tetragonal K2NaN3H6 (P42/m)
functional: DFT-r2SCAN
rms thermal displacement of K atoms parallel to c at 298 K: 0.184 Å
root-mean-square displacement of potassium perpendicular to the c axis at 298 K: 0.158 Å
rms thermal displacement of Na atoms parallel to c at 298 K: 0.155 Å
root-mean-square displacement of sodium perpendicular to the c axis at 298 K: 0.150 Å
rms thermal displacement of N atoms parallel to c at 298 K: 0.175 Å
root-mean-square displacement of nitrogen perpendicular to the c axis at 298 K: 0.162 Å

tetragonal TaZrMnO6 (P42nm)
functional: r2SCAN+U
remark: has imaginary modes
largest imaginary phonon frequency: -124 cm^-1
max. phonon frequency: 807 cm^-1

orthorhombic Pt2PdNiO6 (Cmmm)
functional: r2SCAN+U
energy above the ground-state hull: 0.0 meV/atom
density ρ: 9.75 g/cm^3
spin-orbit-corrected formation energy per atom: -0.850 eV atom⁻¹

Ba3Te2O9 (P63/mmc), electrons
functional: r2SCAN + SOC
thermopower S with 1e+18 carriers/cm³ at room temperature: -402 μV/K
thermopower S with 1e+19 carriers/cm³ at room temperature: -214 μV/K
thermopower S with 1e+20 carriers/cm³ at room temperature: -71 μV/K

orthorhombic AgYSrSeS2 (Cmcm)
functional: DFT-r2SCAN
low-frequency dielectric constant: 18

M-diniobium pentoxide, holes
functional: HSE06 + SOC
remark: The holes are so heavy that they may hop rather than move in bands, which the calculation assumes
thermopower S with 1e+18 carriers/cm³ at room temperature: 740 μV/K
thermopower S with 1e+19 carriers/cm³ at room temperature: 542 μV/K
thermopower S with 1e+20 carriers/cm³ at room temperature: 345 μV/K
thermopower S with 1e+21 carriers/cm³ at room temperature: 160 μV/K

tetragonal Ca2SrF6 (I4/mmm)
functional: DFT-r2SCAN
energy above the ground-state hull: 14 meV/atom
cohesive energy: 5.48 eV atom⁻¹
density ρ: 3.63 g/cm^3

rhombohedral BeK2Rb2As2 (R-3m), at 300 K
functional: r2SCAN+rVV10
phonon thermal conductivity: 1.1 W m-1 K-1
lattice thermal conductivity without isotope scattering: 1.1 W m-1 K-1
κ_lat (grain size 100 nm): 0.91 W m-1 K-1
phonon thermal diffusivity: 0.99 mm²/s
isochoric heat capacity per unit volume: 1.08 MJ/(m³ K)
heat-capacity-weighted anharmonic phonon linewidth as a percentage of frequency: 3.2

monoclinic IrPdSr2O6 (C2/m), at 300 K
functional: DFT-r2SCAN
a-axis lattice thermal conductivity of a single 100 nm grain: 2.9 W m-1 K-1
lattice thermal conductivity along the b axis within a single 100 nm grain: 4.2 W m-1 K-1
lattice thermal conductivity along the c axis within a single 100 nm grain: 5.0 W m-1 K-1

hexagonal AgBaP (P63/mmc)
functional: r2SCAN + SOC
remark: The undoped crystal's own electrons and holes change the coefficient by 10 μV/K or more up to 10¹⁸ per cm³ at 600 K and up to 10¹⁹ at 900 K, and the second set's often at heavier doping and lower temperature too. Those values hang on the gap, and on giving electrons and holes the same relaxation time. r2SCAN usually makes a gap too narrow. HSE06 gives these bands a gap of 0.74 eV
intrinsic Seebeck coefficient at room temperature: 256 μV/K
intrinsic Seebeck coefficient at 600 K: 154 μV/K
intrinsic Seebeck coefficient at 900 K: 110 μV/K

rhombohedral TaAg3Se3S (R3m)
functional: r2SCAN+rVV10 and r2SCAN
single-crystal elastic constant C11: 35.6 GPa
single-crystal elastic constant C12: 15.2 GPa
single-crystal elastic constant C13: 20.9 GPa
single-crystal elastic constant C33: 35.0 GPa
single-crystal elastic constant C44: 15.3 GPa
single-crystal elastic constant C14: 6.6 GPa

orthorhombic CuYCaSe2S (Cmcm)
functional: DFT-r2SCAN
electron–LO-phonon coupling constant αe: 1.54
electron-polaron binding energy Eb: 46 meV
conduction-band polaron mass: 0.91 m0
dimensionless Fröhlich hole–phonon coupling constant: 1.67
polaronic binding energy of a hole: 50 meV
polaron-renormalised hole mass: 1.2 m0

tetragonal Mn2K2RbF7 (I4/mmm)
functional: r2SCAN+U
vib. free energy (50 K): 35 meV/atom
vib. free energy (100 K): 31 meV/atom
vib. free energy (200 K): 13 meV/atom
vib. free energy (298 K): -16 meV/atom
vib. free energy (600 K): -147 meV/atom
vib. free energy (1000 K): -378 meV/atom

YAgTe2O8 (I-4)
functional: DFT-r2SCAN
remark: without LO-TO splitting
ω_max(Γ): 762 cm^-1

tetragonal MgCa3Te4 (P4/mmm)
functional: r2SCAN+rVV10
one-dimensional rms displacement of Ca atoms at 0 K: 0.054 Å
one-dimensional rms displacement of Mg atoms at 0 K: 0.086 Å
one-dimensional rms displacement of Te atoms at 0 K: 0.041 Å

Tl2Au4S3 (Pmmn)
functional: DFT-HSE06
optical dielectric constant: 8.93
refr. index: 2.99
optical birefringence: 0.248
electronic zero-frequency reflectivity R(0): 0.248
electronic polarizability volume: 38.4 Å³ per formula unit

příbramite (copper antimony diselenide), at 300 K
functional: r2SCAN+rVV10
median vg of heat-carrying phonons along the κ_max direction: 1.4 km/s
median τph (heat carriers, highest-κ direction): 18 ps

monoclinic (NH4)2SrFe(CN)6 (P21/c), holes
functional: r2SCAN + SOC
remark: The holes are so heavy that they may hop rather than move in bands, which the calculation assumes
thermopower S with 1e+18 carriers/cm³ at 900 K: 841 μV/K
thermopower S with 1e+19 carriers/cm³ at 900 K: 642 μV/K
thermopower S with 1e+20 carriers/cm³ at 900 K: 444 μV/K
thermopower S with 1e+21 carriers/cm³ at 900 K: 244 μV/K

SrGeSe2 (Pmc21)
functional: r2SCAN+rVV10
vib. free energy (50 K): 23 meV/atom
vib. free energy (100 K): 17 meV/atom
vib. free energy (200 K): -7 meV/atom
vib. free energy (298 K): -44 meV/atom
vib. free energy (600 K): -198 meV/atom
vib. free energy (1000 K): -463 meV/atom

hexagonal Zn6La2Ge3 (P-62m)
functional: r2SCAN + SOC
remark: The undoped crystal's own electrons and holes change the coefficient by 10 μV/K or more up to 10²⁰ per cm³ at 300 K, up to 10²⁰ at 600 K and up to 10²¹ at 900 K, and the second set's often at heavier doping and lower temperature too. Those values, of which some even have their sign reversed, hang on the overlap, and on giving electrons and holes the same relaxation time. r2SCAN can close a real gap. HSE06 gives these bands no gap
Seebeck coefficient along a at zero doping and T = 300 K: -44 μV/K
Seebeck coefficient along a at zero doping and T = 600 K: -47 μV/K
Seebeck coefficient along a at zero doping and T = 900 K: -28 μV/K
thermopower S (undoped, c direction, 300 K): -29 μV/K
thermopower S (undoped, c direction, 600 K): -29 μV/K
thermopower S (undoped, c direction, 900 K): -22 μV/K

LiFeMoO4Cl (P21/m)
functional: DFT-HSE06
optical dielectric constant: 3.37
refr. index: 1.84
optical birefringence: 0.089
electronic zero-frequency reflectivity R(0): 0.087
electronic polarizability volume: 13.0 Å³ per formula unit

monoclinic yttrium oxide nitrate hydroxide (P21)
functional: DFT-r2SCAN
low-frequency dielectric constant: 8

tetragonal Rh2YB2C (I4/mmm)
functional: DFT-r2SCAN
one-dimensional rms displacement of Y atoms at 0 K: 0.042 Å
one-dimensional rms displacement of Rh atoms at 0 K: 0.033 Å
one-dimensional rms displacement of B atoms at 0 K: 0.059 Å
one-dimensional rms displacement of C atoms at 0 K: 0.059 Å

trigonal AsTeCl (P3m1), at 300 K
functional: r2SCAN+rVV10
median vg of heat-carrying phonons along the κ_max direction: 1.6 km/s
median τph (heat carriers, highest-κ direction): 7.5 ps

orthorhombic ScCuSrSe2S (Cmcm), holes
functional: r2SCAN + SOC
remark: The undoped crystal's own electrons and holes change the coefficient by 10 μV/K or more up to 10¹⁸ per cm³ at 900 K, and the second set's often at heavier doping and lower temperature too. Those values hang on the gap, and on giving electrons and holes the same relaxation time. r2SCAN usually makes a gap too narrow. HSE06 gives these bands a gap of 1.57 eV
thermopower S with 1e+18 carriers/cm³ at 900 K: 546 μV/K
thermopower S with 1e+19 carriers/cm³ at 900 K: 455 μV/K
thermopower S with 1e+20 carriers/cm³ at 900 K: 271 μV/K
thermopower S with 1e+21 carriers/cm³ at 900 K: 130 μV/K

monoclinic Fe4CaBaO7 (Cc)
functional: r2SCAN+U
vib. free energy (50 K): 56 meV/atom
vib. free energy (100 K): 54 meV/atom
vib. free energy (200 K): 41 meV/atom
vib. free energy (298 K): 21 meV/atom
vib. free energy (600 K): -81 meV/atom
vib. free energy (1000 K): -272 meV/atom

triclinic W2AlNiO8 (P1)
functional: r2SCAN+U and HSE06
highest LO frequency of the IR-active modes: 890 cm^-1

D022 titanium trialuminide, at 300 K
functional: DFT-r2SCAN
remark: metallic, and in good metals electrons carry most of the heat; the lattice part leaves out scattering by electrons, so may be too high
κel at room temperature from the Wiedemann–Franz relation: 77 W m-1 K-1
phonon thermal conductivity: 40 W m-1 K-1
lattice thermal conductivity without isotope scattering: 42 W m-1 K-1
κ_lat (grain size 100 nm): 27 W m-1 K-1
phonon thermal diffusivity: 17 mm²/s
isochoric heat capacity per unit volume: 2.31 MJ/(m³ K)
heat-capacity-weighted anharmonic phonon linewidth as a percentage of frequency: 0.45
measured: thermal conductivity = 33.5 W/(m K)

orthorhombic CdCaSrP2 (Cmc21)
functional: r2SCAN+rVV10
rms displacement of Sr along the a axis at 298 K: 0.094 Å
rms vibrational amplitude of Sr in the b direction at 298 K: 0.093 Å
rms thermal displacement of Sr atoms parallel to c at 298 K: 0.132 Å
rms displacement of Ca along the a axis at 298 K: 0.093 Å
rms vibrational amplitude of Ca in the b direction at 298 K: 0.106 Å
rms thermal displacement of Ca atoms parallel to c at 298 K: 0.087 Å

orthorhombic ordered Ba1.5Ca0.5Sn (Ibam), at 600 K
functional: DFT-r2SCAN
phonon frequency below which 50% of the heat is carried: 25 cm^-1
phonon frequency below which 90% of the heat is carried: 95 cm^-1

tetragonal AlGaBaSe4 (P4/nbm)
functional: r2SCAN+rVV10
formation energy: -1.4 eV atom⁻¹

rhombohedral FeCuLa2O6 (R-3)
functional: r2SCAN+U
vib. free energy (50 K): 56 meV/atom
vib. free energy (100 K): 54 meV/atom
vib. free energy (200 K): 43 meV/atom
vib. free energy (298 K): 24 meV/atom
vib. free energy (600 K): -73 meV/atom
vib. free energy (1000 K): -257 meV/atom